Calculations on a surface Ru atom (bonded to 9 Ru, and to Cl of the adsorbate; 1.2 Å below the adsorbate-free surface's top heavy atom; one of 3 alike) beside reacted SiHCl3 (split into Cl2Si (on O and Ru), H (on Ru) and Cl (on Ru)) on (0001) face of ruthenium with 25% of its hcp hollows filled by oxygen in a 2×2 superstructure (adsorbed at an areal density of 0.99/nm²) with r²SCAN+rVV10 (remark: other products may be lower) yield a Ru-Ru bond length (min) of 2.57 Å, a longest Ru-Ru bond distance of 2.74 Å and a bond length between surface Ru and adsorbate Cl of 2.47 Å.